Computed values

## Cu1 Mg4 Sc4 Zn1 (space group Cmmm, #65)
hybrid DFT (HSE06) results
remark: doubtful
mixing energy relative to Mg2Sc2Cu and Mg2Sc2Zn in the I4/mmm structure: 6.260 meV atom⁻¹